First-principles data

Within Boltzmann equation in r2SCAN, Ga5As3Te3 (Cm) (temperature: 750) is found to have an isotropic average of the lattice thermal conductivity tensor at 750 K (Boltzmann transport, r2SCAN meta-GGA) of 3.05 W m⁻¹ K⁻¹, a lattice thermal conductivity along the least conductive direction at 750 K (BTE, r2SCAN) of 2.75 W m⁻¹ K⁻¹, a lattice thermal conductivity anisotropy ratio κ_max/κ_min at 750 K (BTE, r2SCAN) of 1.17, a ⟨Γ/ω⟩ (phonon BTE, r2SCAN, 750 K) of 2.24 % and a wave-like tunneling fraction of the lattice thermal conductivity at 750 K from the Boltzmann transport equation with r2SCAN of 4.16 %.